Task: estimate the PBEsol result for the band of the antisymmetric Hf-Cl stretch of Cl bonded to Hf (one mode per cell) at the reacting site after the step Sn-O-H* + HfCl4 → Sn-O-HfCl3* + HCl (earlier: SnCl4 binds at O-H and loses Cl as HCl, then H2O replaces the grafted group's Cl with OH, releasing HCl (three times)) on α-cristobalite SiO2(101) slab bearing 4.9 single silanols (≡Si-OH) per square nanometer of surface (A_cell = 1.6 nm²) (remark: such values missed their lab check in r2SCAN+rVV10; the product may have lower forms; less sure, as it couples to atoms that were held).
Answer: wave number (harmonic) 311 cm^-1

Q: What does HSE06 give for Zr-site Mo in m-ZrO2 (charge -1, spin 3/2, about C1 symmetry, nucleus: Zr with 7 O at 2.06 to 2.27 Å, 3.18 Å from the atom with the most spin)?
A: The integrated spin magnetization in the atom's Voronoi volume is 0.003 electrons, the spin-up minus spin-down s occupation in the atom's PAW sphere is 0.002 electrons and the d-projected spin magnetization within the atom's PAW sphere is 0.001 electrons.